First-principles data

monoclinic ZrO2, Y_Zr–Cl_O, charge -1, spin 1/2, on the O site with 3 Zr at a mean 2.09 Å, about C1 symmetry, nucleus: Zr with 7 O at 2.06 to 2.29 Å, 5.56 Å from the atom with the most spin by r2SCAN on HSE06 geometries (remark: hardly checked against measurements for such a metal; the orbital term is left out, and may be large; the isotropic part lacks core polarization; in a test radical the isotropic part was over 25% off the all-electron value) => axial ⁹¹Zr hyperfine coupling b (A∥ = a + 2b) 0.36 MHz
amorphous In-Ga-O with In:Ga = 1:5, O atom (bonded to 2 Ga at 1.78 Å), defect-free, quenched sample 6 by r2SCAN meta-GGA (remark: such values missed their lab check; a learned potential made the glass) => quadrupole coupling C_Q of ¹⁷O -5.76 MHz, field-gradient asymmetry η 0.60
3C-GaP, V_P–Zn_Ga, charge +1, spin 1/2, about C3v symmetry, nucleus: Zn with 3 P at 2.30 Å, part of the defect, 4.32 Å from the atom with the most spin by HSE06 hybrid DFT (remark: this charge is never the stable one) => quadrupole coupling eQVzz/h of ⁶⁷Zn 59.7 MHz, field-gradient asymmetry η 0.00, net spin on the atom (in its Voronoi cell) 0.051 electrons, net s spin on the atom (in its PAW sphere) 0.001 electrons, net p spin on the atom (in its PAW sphere) 0.006 electrons
the aqueous cleavage of the Ga-N bond of GaF2(H2O)-NHGa(OH)2(H2O) (a cluster model of GaN) by H3PO4, 3 further explicit waters, etchant at 1 mol/L, a path on which the metal first binds the new group by ωB97M-V/C-PCM//B3LYP-D4 (remark: this method missed its lab check; the change with temperature is unreliable; the metal has fewer neighbors than in many solids, so may react far more easily than its film; the metal may hold too few waters; ωB97M-V's barriers on metals are below measured ones; forms with a further bridge, which can be much lower, were left out) => log10 of the Eyring rate per bond in s⁻¹ (80 °C, 1 mol/L of etchant) 0.5, log10 of the Eyring rate per bond in s⁻¹ (160 °C, 1 mol/L of etchant) 2.8
TiN(001)/m-HfO2(010)/TiN(001) stack with 7.5 extra O atoms per nm², Ti atom (bonded to 3 O at 1.85 to 2.17 Å, 3 N at 2.05 to 2.63 Å and 1 F at 2.47 Å; bonded to the added F; 0.9 Å outside the electrode's outer plane) at interstitial F (0.6 Å outside the electrode's outer plane) in a stack by r2SCAN ΔSCF (remark: atoms' shifts narrowly missed their lab check; one small model of the interface; includes a wider rearrangement of the stack; atoms move off their sites) => core-level Ti 2p3/2 binding energy (from the Fermi level, calibrated to one measured line) 456.40 eV, core-level Ti 2p binding-energy shift (relative to the mean line inside the electrode without the defect) 1.25 eV
amorphous Nb2O5, one triplet O2 molecule by transition-state theory on rev-vdW-DF2 on r2SCAN+rVV10 geometries (remark: not checked against measurements; a learned potential made the glass; the search can miss sites where the gas takes an electron or reacts; uncertain by an order of magnitude or more; a real film may be far more permeable; in some cells what the saddle joins is unconfirmed, or the top is approximate, as no saddle converged, or a lower path may be missing) => log10 of the permeability in mol/(m s Pa) (dilute gas, 25 °C, median over 5 cells) -42.9, log10 of the permeability in mol/(m s Pa) (dilute gas, 200 °C, median over 5 cells) -32.9, log10 of the permeability in mol/(m s Pa) (dilute gas, 400 °C, median over 5 cells) -27.7
zinc in place of an titanium atom in amorphous TiB2, mean over sites by RPBE on r2SCAN geometries (remark: not checked against measurements; a learned potential made the glass; some hops differ from the host atom's; sites were chosen for an easy hop of the host's atom) => binding energy to a neighbouring Ti vacancy (positive if they attract) 0.11 eV, activation energy of the vacancy hop relative to Ti's own (barrier difference less binding) -1.24 eV
I loss from adsorbed AlI3 to give AlI2* and I* on the Al/Ni termination of NiAl(110) after preadsorption of 8.5 CO/nm², 0.94 nm² cell by harmonic transition-state theory on r2SCAN+rVV10//rev-vdW-DF2 (remark: the same calculation in rev-vdW-DF2 missed its lab check on clean surfaces' barriers; any barrier to entering the layer is left out; may be too fast, as any rise to the separated fragments isn't counted) => log10 of the reaction probability per collision from the gas (300 °C, if the layer doesn't block it) -6.9
Rh atom inserted into amorphous MgAl2O4, charge +1, Fermi level at mid-gap, mean over cells' lowest sites by DD-PBE0 on r2SCAN geometries (remark: not checked against measurements; a learned potential made the glass) => solution energy (against a free Rh atom) -2.27 eV
TiZrPb2O6 (R3m, rhombohedral), Fe_Pb center, on the 3a site with 9 O neighbours at a mean 2.77 Å by r2SCAN with HSE06 band edges (remark: a lower state may be missing; this method missed its lab check on levels) => zero phonon line (hole capture at charge 0) 2.01 eV, relaxation energy (hole capture at charge 0) 1.21 eV, mean phonon energy (hole capture at charge 0) 56 meV, lower bound on the Huang Rhys factor (hole capture at charge 0) 21.4, classical barrier to nonradiative capture (hole capture at charge 0) 0.13 eV, emission width at 300 K (hole capture at charge 0) 0.69 eV
interstitial Si near the interface of SiO2 on Si(001) (model 3), 2.3 Å into the amorphous SiO2 from interface 1, bonded to 2 O + 2 Si at charge +2, bonded to 3 Si at charge -2 by r2SCAN meta-GGA (remark: one site in one model; one charge is only metastable; includes a wider rearrangement of the stack; the defect moves or rebonds away from this site; not converged with the cell's size; its depth differs with its charge; the same calculation in HSE06 missed its lab check) => transition level above valence band of Si (+2/0) -0.96 eV, transition level above valence band of Si (+1/0) -1.77 eV, transition level above valence band of Si (0/-1) 2.35 eV, transition level above valence band of Si (0/-2) 2.14 eV
step MoI4* + Al* → MoI3* + AlI* on Mo(110) with a preadsorbed Al coverage of 14.3 nm⁻², 1.12 nm² cell by harmonic transition-state theory on RPBE//rev-vdW-DF2 (remark: may be too fast, as any rise to the separated fragments isn't counted) => log10 of the forward rate constant in s⁻¹ (200 °C, per site at unit coverages) 6.9, log10 of the forward rate constant in s⁻¹ (300 °C, per site at unit coverages) 7.9, log10 of the forward rate constant in s⁻¹ (400 °C, per site at unit coverages) 8.6